At the r2SCAN level, CsRbMoSe4 (P21/m) shows a bandgap (r2SCAN, SOC not included) of 1.43 eV.

At the r2SCAN level, Zr₂CoCuSn₂ (P3m1, no. 156) shows a formation energy per atom of -0.47 eV/atom.

At the HSE06 level, ZnFeSnO₄ (P4₁22, no. 91) shows a size of the largest magnetic moment inside any iron atomic sphere of 3.46 Bohr magnetons.

At the r2SCAN+rVV10 level, CaLaAgSe₃ (P2₁/m, no. 11) shows an energy separation ΔE to the next valence band of 0.28 eV.

At the r2SCAN level, Y₆SnP₂Se₃ (C2/m, no. 12) shows a band center ε_3p − EF of occupied P states of -3.35 eV, a Se 4p orbital occupancy per atom of 4.7 and a band center ε_4p − EF of occupied Se states of -4.67 eV.

According to r2SCAN, AgAsSeO₆ (P312, no. 149) has a volume of 12.0 Å³/atom.

At the r2SCAN level, Hf₃Zr₃AlBi₂ (P6̄2m, no. 189) shows a reflectance at a wavelength of 450 nm of 43 %, a reflectance at a wavelength of 550 nm of 55 %, a reflectance at a wavelength of 633 nm of 55 % and a reflectance at a wavelength of 650 nm of 55 %.

According to r2SCAN, Fr₅OsO₆ (C2/m, no. 12) has an electron DOS effective mass of 1.8 mₑ, a CB effective density of states at 300 K of 6.3e+19 per cm³, a splitting between the lowest CB and the next like-spin CB of 0.05 eV, an opposite-spin CB edge relative to the overall CB minimum of 0.16 eV, a hole effective mass of 5.3 mₑ and a DOS effective mass m*_DOS (holes) of 5.8 mₑ.

At the r2SCAN level, VPt₇ (I4/mmm, no. 139) shows an elastic shear modulus of 86.5 GPa, an E-modulus of 233 GPa, a Poisson's ratio ν of 0.35, a mass per unit volume of 19.6 g/cm³, a bulk modulus under hydrostatic loading of 259 GPa and an AU of 0.34.

According to r2SCAN+rVV10 shifted to the HSE06 gap, C₅H₇NO₃ (Fdd2, no. 43) has a refractive index along the a axis at 589 nm of 1.76, an index of refraction for b-polarized light (589 nm) of 1.75 and a refractive index along the c axis at 589 nm of 1.51.

According to r2SCAN+rVV10, LaAmCl₄ (C2/c, no. 15) has an electron effective mass of 1.20 mₑ.

At the r2SCAN+rVV10 level, PaP₂S₆ (P4₂/m, no. 84) shows a volume of 25.7 Å³/atom.

According to r2SCAN, La₈ZnSi₂ (C2/m, no. 12) has an average Bader charge of La of 0.68 e, an average Bader charge of Zn of -1.58 e and an average Bader charge of Si of -1.93 e.

At the r2SCAN+rVV10 level, C4H12N2O13Sr2 (P-1) shows a Pugh's ratio B/G of 2.45, a longitudinal acoustic velocity of 3.66 km s⁻¹, a sound velocity vT (shear mode) of 1.88 km s⁻¹, a mean acoustic wave velocity of 2.11 km s⁻¹, a Debye temperature of 287 K and a lower limit of lattice thermal conductivity of 0.86 W m-1 K-1.

According to r2SCAN, Sr2AgIn3 (Cm) has an unscreened Drude plasma energy of 3.44 eV, a lowest principal unscreened plasma frequency of 2.82 eV, a lowest plasmon energy of 10.91 eV, a plasmonic FOM (−Re ε/Im ε) at 633 nm of 0.12, a solar absorptance αs (opaque) of 42 % and a visible transmittance T_vis at a film thickness of 10 nm of 23 %.

According to r2SCAN, Rb₃Ag(SeO₄)₂ (P3̄m1, no. 164) has a Rb 4p orbital occupancy per atom of 6.0, a centroid of the occupied Rb 4p PDOS (E_VBM = 0) of -8.73 eV, an Ag 4d orbital occupancy per atom of 9.9, a centroid of the occupied Ag 4d PDOS (E_VBM = 0) of -0.96 eV, a Se 4p orbital occupancy per atom of 1.4 and a centroid of the occupied Se 4p PDOS (E_VBM = 0) of -5.54 eV.

At the r2SCAN+rVV10 level, InCrSe3 (Cmc21) shows an electron effective mass along a of 5.0 mₑ, a conduction-band effective mass along c of 20 mₑ and an electron effective mass me* along the b direction of 20 mₑ.

According to r2SCAN with spin–orbit coupling, NaRa₄Sb₃O₁₂ (Im3̄m, no. 229) has a r2SCAN Eg w/ SOC of 2.30 eV.

According to r2SCAN+U, NaFeW₂O₈ (sodium iron double tungstate) (P2/c, no. 13) has a compression modulus of 100 GPa.

At the r2SCAN level, LaCu₂ (I4₁/amd, no. 141) shows a calculated band gap of 0.00 eV.

According to r2SCAN, Ag₈Zn₂Sn (P2/m, no. 10) has a Drude plasma energy ħΩ_p of 6.16 eV, a √⟨v_F²⟩ of 9.77 ×10⁵ m/s, an electrical resistivity times electron MFP of 13.3 ×10⁻¹⁶ Ω m², an ωp,min of 5.18 eV, a largest principal value of ωp of 6.82 eV and a ρ × λ (best axis) of 11.5 ×10⁻¹⁶ Ω m².

According to r2SCAN, NaH₃Se₂O₆ (sodium trihydrogen selenite) (P2₁/c, no. 14) has an electron eff. mass (12° off the (100) normal) of 1.2 mₑ, an electron effective mass along a direction 12° from [001] of 2.0 mₑ and an electron effective mass me* along the b direction of 3.1 mₑ.

At the r2SCAN+rVV10 shifted to the HSE06 gap level, C₁₀H₁₁ClO₄S (P2₁, no. 4) shows a direct absorption onset at α = 1 μm⁻¹ of 5.05 eV, a calculated energy difference ΔE (absorption onset minus band gap) of 0.01 eV, a direct absorption onset at α = 10 μm⁻¹ of 5.07 eV, an optical absorption coefficient for vertical transitions at a wavelength of 589 nm of 0.00 per μm and an ideal solar cell efficiency η (thickness L = 0.5 μm, direct absorption) of 0.0 %.

According to r2SCAN, EuIn (P4/mmm, no. 123) has a worst-axis ρ0λ of 14.7 ×10⁻¹⁶ Ω m².

According to r2SCAN shifted to the HSE06 gap, KMnVS₃ (Cmcm, no. 63) has a refractive index along the a axis at 589 nm of 2.15, an index of refraction for b-polarized light (589 nm) of 2.44 and a refractive index along the c axis at 589 nm of 2.14.

At the r2SCAN level, La₂ZnGa₇ (P4̄m2, no. 115) shows a shortest Ga–Ga bond length of 2.47 Å, a Zn–Ga nearest-neighbor distance of 2.58 Å and a La–Ga nearest-neighbor distance of 3.35 Å.

At the r2SCAN level, LaNi₃CuAl (P2/m, no. 10) shows a formation energy per atom of -0.37 eV/atom.

At the r2SCAN+rVV10 level, Sc₅Cl₈ (pentascandium octachloride) (C2/m, no. 12) shows an average Bader charge of Cl of -0.77 e.

According to r2SCAN+U, Bi₂Cu₃O₈ (P2₁/c, no. 14) has a Bi 6s partial density of states at the Fermi level per eV per Bi atom of 0.33, a Bi 6p partial density of states at the Fermi level per eV per Bi atom of 0.058, a Cu 3d partial density of states at the Fermi level per eV per Cu atom of 0.19 and an O 2p partial density of states at the Fermi level per eV per O atom of 0.36.

According to r2SCAN, Sr₂Cu(BO₃)₂ (P2₁/c, no. 14) has an electron effective mass of 9.00 mₑ.

At the r2SCAN+rVV10 shifted to the HSE06 gap level, C₁₁H₉CeN₂O₇ (P1̄, no. 2) shows a direct absorption onset at α = 1 μm⁻¹ of 3.25 eV, a calculated energy difference ΔE (absorption onset minus band gap) of 0.00 eV, a direct absorption onset at α = 10 μm⁻¹ of 5.90 eV, an optical absorption coefficient for vertical transitions at a wavelength of 589 nm of 0.00 per μm and an ideal solar cell efficiency η (thickness L = 0.5 μm, direct absorption) of 1.8 %.

According to r2SCAN+rVV10, Ce₂H₂IBr₃ (P3m1, no. 156) has a centroid of the occupied I 5p PDOS (E_VBM = 0) of -2.90 eV, a Br 4p orbital occupancy per atom of 5.3 and a centroid of the occupied Br 4p PDOS (E_VBM = 0) of -3.83 eV.